Simulation summary

SiC [F-43m], V on Si's site at the intrinsic stacking fault on (111), charge +1, relative to its site in the bulk on the polar fault's lower-energy side by PBEsol on rescaled r2SCAN geometries (VASP) (remark: not checked against measurements; uncertain by about 0.01 eV from the potential step across the fault) → E_site at d = 0.3 Å from the fault center (cation-face side, hexagonal layer) 0.158 eV, relative defect energy ΔE at a hexagonal (h) site 2.2 Å from the fault mid-plane towards the anion-polar face 0.221 eV, site energy ΔE in a cubic stacking environment, 2.8 Å from the centre of the planar defect towards the cation-terminated face 0.056 eV
an isolated pair of neutral Fe and Te atoms, lowest electronic state found, classical scattering by the repulsive part of the potential, Te striking Fe at rest, by laboratory energy by scalar-relativistic r2SCAN (remark: not checked against measurements) → cross-section for nuclear stopping at an energy of 328 eV 619 eV Å², cross-section for nuclear stopping at an energy of 985 eV 1170 eV Å², cross-section for nuclear stopping at an energy of 3285 eV 2080 eV Å², cross-section for nuclear stopping at an energy of 9855 eV 3300 eV Å²
gaseous Mo(CO)3(SMe2), name: tricarbonyl(dimethyl sulfide)molybdenum by ωB97M-V//ωB97X-D3(BJ) (remark: not checked against measurements) → electron affinity E(optimized neutral) − E(optimized anion) 0.86 eV
substoichiometric polar Pca2_1 HfO2 with uncompensated oxygen vacancies occupying 3.12% of the O sublattice, (111) film, biaxial misfit strain -2%, Hf32O62 computational cell, one domain, axis 1 longest, P defined relative to fluorite and pointing along axis 3 by DFT-r2SCAN (remark: not checked against measurements) → C11 436 GPa, C22 418 GPa, C33 383 GPa, C23 138 GPa, C13 134 GPa, C12 178 GPa
gaseous TiFCl, name: chlorofluorotitanium by ωB97M-V without VV10//ωB97X-D3(BJ) → μ_tot 2.24 D
cyclo[CH(SiH3)CHCHCHCH]* on Co/Si-terminated CoSi2(110) by optB88-vdW//rev-vdW-DF2 (remark: the same calculation in rev-vdW-DF2 missed its lab check) → adsorbate binding energy (negative = attractive) -1.37 eV, formation energy w.r.t. SiH4(g) + CH4(g) + H2(g) 4.59 eV
amorphous multicomponent oxide with In, Ga and Zn cations in a mole ratio of 1:1:2, In atom (neighbours O at 2.02, 2.05, 2.12 and 2.15 Å; nearest metal Zn at 3.14 Å; 3.97 Å from the defect) at an O vacancy holding one H (charge 0; as H on metal; the missing O was bonded to 2 Ga and 1 Zn; nearest metals Ga at 1.9 Å, Zn at 2.5 Å, Ga at 2.7 Å, Zn at 3.1 Å and Zn at 3.2 Å) by DFT-r2SCAN (remark: not checked against measurements; a learned potential made the glass; this method's Ga and In couplings were 30 to 70% too small in two measured radicals; the isotropic part lacks core polarization; this form is never the stable one in HSE06) → isotropic hyperfine interaction with the indium-115 nucleus 49.8 MHz, ¹¹⁵In A-tensor principal value (smallest by absolute value) 48.0 MHz, middle eigenvalue of the In-115 hyperfine matrix (ordered by magnitude) 48.6 MHz, ¹¹⁵In hyperfine interaction along the principal axis of strongest coupling 52.7 MHz
gaseous PbBr3⁺, singlet, rearranged, cation of: lead tribromide by ωB97X-D3(BJ) → net Hirshfeld charge on the Pb atom 0.70 e, minimum Hirshfeld charge on a single Br atom -0.11 e, maximum Hirshfeld partial charge among the Br atoms 0.21 e
gaseous disilane (Si2H6), Si atom (bonded to 3 H and Si; one of 2 alike), molecule in vacuo by HSE06 ΔSCF on r2SCAN+rVV10 geometries → Si 2p3/2 ionization potential (IP, relative to vacuum, aligned to one experimental line) 106.60 eV, EB(Si 2p3/2) − EB(Si 2p3/2 of Si bonded to 4 H in gas-phase SiH4) -0.50 eV
unimolecular gas-phase decomposition of FeH(CO)3 to FeH(CO)2 + CO by r2SCAN-D4//ωB97X-D3(BJ) (remark: not checked against measurements; a ground state's spin is unsure) → bond dissociation energy at 0 K 2.25 eV
tetragonal Ge1 Si3 [P-4m2, No. 115], Fe at the Si position (FeSi), at the 2g position of the ordered alloy, a site surrounded by 2 Si and 2 Ge atoms at 2.38 Å on average, with chemical potentials set to their elemental values by r2SCAN with HSE06 band edges (remark: not checked against measurements) → defect formation energy at mid-gap 2.42 eV, defect charge state q (EF at midgap) 0.00 e
aqueous cleavage of the Si-O bond of Si(CH=CH2)(OH)2-OSiH3 (a cluster model of a low-k film or a silane's monolayer) by OH⁻, 3 additional explicit water molecules, 1 M etchant, associative mechanism by PBE0-D3(BJ)/SMD//B3LYP-D4 (remark: this method missed its lab check) → reactant-complex free energy at 25 °C, referenced to the free reactants -12.5 kJ mol⁻¹, Gibbs free energy of the first transition state (Si-O bond formation) relative to the separated reactants at 25 °C 48.4 kJ mol⁻¹, ΔG of the adduct intermediate with respect to the separate reactants at 25 °C 26.4 kJ mol⁻¹, Gibbs free energy change ΔG on going from the separated reactants to the second TS (Si–O scission) at 25 °C 37.1 kJ mol⁻¹, Gibbs free energy change from the separated reactants to the product complex at 25 °C -13.2 kJ mol⁻¹
the gas-phase reaction SrEt2 → SrHEt + C2H4 by CCSD(T)//PBE0-D3(BJ) (remark: not checked against measurements; the saddle lies below the separated products) → HTS − H_reactants at 298 K, single step 78.6 kJ mol⁻¹
tetragonal Pd5CdP (palladium cadmium phosphide) [P4/mmm, No. 123], r2SCAN-optimized geometry by r2SCAN + SOC → G/A (ballistic) across (001) 0.513 ×10¹⁵ S/m², G/A (ballistic) across (100) 0.409 ×10¹⁵ S/m², G/A (ballistic) across (110) 0.445 ×10¹⁵ S/m², G/A (ballistic) across (101) 0.465 ×10¹⁵ S/m², G/A (ballistic) across (111) 0.465 ×10¹⁵ S/m²
gas-phase reaction SiH3(OEt) → SiH2 + EtOH by transition-state theory on ωB97M-V//PBE0-D3(BJ) (remark: not checked against measurements) → log10(k∞/s⁻¹) at 200 °C -21.5, log10(k∞/s⁻¹) at 300 °C -15.4, log10(k∞/s⁻¹) at 400 °C -11.0
an interstitial O2 molecule in amorphous In-Ga-Zn oxide (In:Ga:Zn = 2:1:1), at a site beside a void where it rests at charge 0 as a triplet O2 molecule, with O bonded to Zn at 2.43 Å, and O bonded to no metal by HSE06 (relaxed in HSE06) (remark: a learned potential made the glass; not checked against measurements, and a related check on crystals missed; one site in one model) → effective U parameter (correlation energy) -0.72 eV
organosilicate glass (SiCOH) with CH3/Si = 1 (Si22C22O33H66 model), reaction Si-O + HF → Si-F + H-O of one molecule with one Si-O bond, at a typical Si–O–Si linkage of 148°, breaking bond 1.63 Å, target Si bonded to 3 O and 1 C, leaving O to 2 Si by PBE0-D3(BJ) on r2SCAN+rVV10 geometries (remark: barely checked against measurements; the glass is a bond-switching model; probably about 0.2 eV too low, to judge by coupled cluster on molecules; a higher saddle may lie on the way) → E(TS) − E(free molecule) − E(empty glass) 0.99 eV, activation energy relative to the molecule's lowest-energy state next to the bond 1.30 eV
beta-Si3N4 [P63/m, No. 176], Zr at the Si position (ZrSi), total magnetization (μB): 0 for q = 0, 1 for q = -1 by DFT-HSE06 → mass-weighted lattice relaxation ΔQ between the 0 and -1 charge states 1.79 amu^½ Å, maximum ionic displacement between the 0 and -1 charge states 0.15 Å
Si-doped t-HfO2 (P42/nmc) with 3.12% cation substitution and 1.56% of O sites vacant, the vacancies left uncompensated, zero pressure, one Hf31SiO63 SQS by r2SCAN+rVV10 (remark: not checked against measurements; the cell is held, and may deform if free) → mean optical dielectric constant 4.87
cubic PtAl2 intermetallic [Fm-3m, No. 225], (311) surface, outer planes as cut: Al/Pt/Al/Al at depths of 0.0/0.4/0.9/1.8 Å by rev-vdW-DF2 (remark: not checked against measurements; the surface reconstructs far from this termination) → electron work function 4.46 eV
alpha-Al2O3, pair made of C at the Al position and an Al monovacancy (CAl–VAl), charge -1, spin 1/2, about C1 symmetry, nucleus: Al with 6 O at 1.83 to 1.98 Å, 1.93 Å from the atom with the most spin by DFT-HSE06 (remark: the isotropic part lacks core polarization) → isotropic ²⁷Al HFCC -17.5 MHz, ²⁷Al anisotropic hyperfine constant b (A∥ = a + 2b) 1.40 MHz
gas-phase electron-impact dissociative ionization e + SbOCl → SbCl⁺ + O + 2e by PBE0-D3(BJ)//ωB97X-D3(BJ) (remark: not checked against measurements) → thermodynamic threshold (T = 0 K) 12.69 eV
isolated neutral Ru–Ba atom pair, lowest-energy electronic solution found, vs. two non-interacting atoms by scalar-relativistic PBE0 (remark: not checked against measurements) → energy relative to the separated atoms at R = 1.4 Å 37.73 eV, energy relative to the separated atoms at R = 1.5 Å 21.94 eV, energy relative to the separated atoms at R = 1.6 Å 11.92 eV, energy relative to the separated atoms at R = 1.8 Å 1.841 eV, energy relative to the separated atoms at R = 2 Å -1.398 eV, energy relative to the separated atoms at R = 2.2 Å -2.228 eV
polar orthorhombic (Pca21) ZrO2 with Si on 6.25% of the cation sites, (001) film at -2% biaxial strain, one quasi-random Zr30Si2O64 cell by DFT (LDA) (remark: not checked against measurements) → lattice parameter a 5.132 Å, cell parameter b 4.904 Å, c lattice parameter 5.067 Å
cubic LiAg2Ge (lithium silver germanide) [Fm-3m, No. 225] by RPBE + Boltzmann transport (remark: the same calculation in r2SCAN missed its lab check) → phonon contribution to the electrical resistivity at 295 K 15.5 μΩ-cm, phonon contribution to the electrical resistivity at 373 K 19.8 μΩ-cm, phonon contribution to the electrical resistivity at 673 K 36.0 μΩ-cm
OH-terminated amorphous HfO2 (6.7 OH nm⁻²), band of the O-H stretch of hydrogen-bonded OH bonded to two Hf (the higher in wavenumber of 2 such; one mode per cell), cell covering 1.2 square nanometres by rev-vdW-DF2 (remark: one small patch, and a learned potential made the glass) → mean bond distance of the stretching bonds 0.993 Å
interstitial F in amorphous In-Ga oxide (In:Ga = 1:1), at a site where it rests at charge -1 as a fluoride ion, with F bonded to In at 2.16 Å, In at 2.18 Å, Fermi level at the conduction band minimum, against ½F2 by DD-PBE0 (remark: a learned potential made the glass; not checked against measurements; one site in one model; includes a lasting rearrangement of the glass) → charged-state formation energy (q = -1) -3.58 eV
gaseous Cu(acac)(CO), name: (acetylacetonato)(carbonyl)copper by ωB97M-V//ωB97X-D3(BJ) (remark: the ion is at best metastable) → proportion of C 2p character in the extra electron's orbital in the optimised anion structure 61 %, proportion of O 2p character in the extra electron's orbital in the optimised anion structure 21 %, share of the attached electron's orbital in the relaxed anion not accounted for by the isolated atoms' occupied shells 12 %, rms radius of the anion orbital holding the extra electron after geometry relaxation 1.9 Å
vacancy-compensated Mg-doped Pca2₁ HfO2, Mg on 3.12% of cation sites and vacancies on 1.56% of O sites, on a (111) polar-phase template at +1% epitaxial strain, in its own energetically favored orientation, one Hf31MgO63 quasirandom configuration by HSE06 on r2SCAN+rVV10 geometries (remark: not checked against measurements) → E_HOMO − E_HOMO(polar Pca2_1 film), anion-aligned 0.00 eV, CBM relative to the polar Pca21 film's CBM, anion-aligned 0.00 eV
amorphous HfO2 sandwiched between TiN(001) electrodes with 5.2 additional O atoms/nm², O atom (bonded to 1 Ti at 1.90 Å and 2 Hf at 1.98 to 2.38 Å; 3.0 Å from the defect's centre; 2.3 Å into the amorphous HfO2 from the electrode's outer plane) at interstitial Cl (2.3 Å into the amorphous HfO2 from the electrode's outer plane) in a stack by r2SCAN ΔSCF (remark: atoms' shifts narrowly missed their lab check; one small model of the interface; the stack has a lower, rebuilt form; includes a wider rearrangement of the stack) → O 1s core-level shift relative to the same atom in the defect-free structure -0.50 eV
gas-phase electron-impact dissociative ionization e + GaCl2(PH3) → GaCl(PH3)⁺ + Cl + 2e by ωB97M-V//ωB97X-D3(BJ) (remark: not checked against measurements) → thermodynamic threshold (T = 0 K) 10.63 eV
β-Ga2O3 [C2/m], C on O's site, threefold (two tetrahedral Ga neighbors) O site, neutral, C relaxed off the site, averaged over directions by PBEsol (partly with r2SCAN force constants) + T-matrix and Boltzmann transport (remark: the same calculation in r2SCAN missed its lab check) → critical defect density nc for a 10% loss of lattice thermal conductivity (LTC) at room temperature 8.5e+19 cm^-3